According to PBEsol on HSE06+D3(BJ) geometries, a Se vacancy with added 2 F (charge -1; spin moment 1 μB; 1.3 Å into the monolayer WSe2 from the interface; nearest its centre are F at 1.0 Å, F at 1.4 Å and W at 2.8 Å) in a stack of amorphous HfO2 on monolayer WSe2 (remark: atoms' shifts narrowly missed their lab check; one small model of the interface) has an initial-state Hf 4f BE with the defect minus that without it, for one atom 5.3 Å from the defect center of -0.27 eV.
According to HSE, substitutional sodium (NaC) in diamond (C) (charge -2, spin 1/2, about C3v symmetry, nucleus: C with 3 C at 1.47 Å and 1 Na at 1.86 Å, with the most spin) has a smallest-magnitude principal value of the ¹³C hyperfine tensor of 19.0 MHz, an A(¹³C) principal value (second largest in magnitude) of 19.0 MHz, a ¹³C hyperfine principal value Azz (largest in magnitude) of 246 MHz and a core-polarization contribution to the ¹³C isotropic hyperfine coupling constant of -91.0 MHz.
According to ωB97M-V//r²SCAN+rVV10, the reaction Sc(SCH3)2* + F* + CH3SH(g) → Sc(SCH3)3* + HF(g) at a top Sc atom (originally bonded to 5 F) on (100) ScF₃ at the fivefold site (A = 1.62 nm² per surface cell) (remark: not checked against measurements; a state may be metastable; includes a rearrangement of the surface) has a reaction energy for uptake of the ligand of 0.95 eV.
According to r²SCAN with a full core hole, an O atom (neighbours Zn at 1.93 Å (which has 4 O), Zn at 1.95 Å (4 O), Zn at 2.00 Å (4 O), Zn at 2.13 Å (4 O)) in amorphous Ga-Zn-O with Ga:Zn = 1:2 (melt-quench model no. 1, without defects, 1 eV smearing, energy calibration from the experimental ZnO peak position) (remark: such values missed their lab check; a learned potential made the glass) has an O K-edge onset energy (σ = 0.25 Mb) of 532.09 eV, an absorption-weighted mean photon energy ⟨E⟩ at the O K edge from 528 to 548 eV of 538.37 eV, a X-ray absorption peak energy Ep (O K edge, 1st of 3 peaks) of 533.9 eV, an energy of the 2nd of 3 maxima in the oxygen K-edge X-ray absorption spectrum of 537.1 eV and an E_peak (O K-edge absorption, peak 3 of 3) of 542.4 eV.
According to HSE, a hydrogen–calcium defect pair (Hᵢ–Ca(Ga)) in β-Ga₂O₃ (ground-state configuration in each charge state) (remark: not checked against measurements) has a relaxation volume in charge state 0 of 13.3 Å^3, a formation energy sensitivity to equibiaxial tensile strain in the (001) plane for the defect with charge 0, ∂E_form/∂ε of -256 meV/% and a ∂E_form/∂ε for [100] uniaxial loading with free lateral relaxation, tensile strain positive, charge 0 of -80 meV/%.
At the HSE06+rVV10 on r²SCAN+rVV10 geometries level, one Ga atom on a free-standing 1H-MoTe₂ monolayer with a top-bottom Te vacancy pair at the closest possible separation (remark: not checked against measurements; a trap on the path costs more to leave; leaving the opening costs more) shows a penetration barrier through the sheet from the landing site of 0.27 eV.
According to BEEF-vdW on rev-vdW-DF2 geometries, an ordered monolayer of the phosphonic acid C11H25O3P (R-PO(OH)2 → RPO3H* + ½ H2, R = undecyl) on clean NiAl(110) surface (1-molecule cell, 4.33 molecules/nm²) (remark: not checked against measurements) has a reaction energy per molecule relative to the uncoated surface and gas-phase molecules (negative = favorable) of -2.83 eV and a work function of the bare surface of 4.93 eV.
According to PBEsol on r²SCAN geometries, osmium diffusing by the vacancy mechanism in WSi₂ (space group I4/mmm) (substituting for W, as a complex with a vacant W site) (remark: not checked against measurements; may not be converged with the cell's size) has a binding energy of the solute–vacancy pair (positive values mean binding) of 0.28 eV.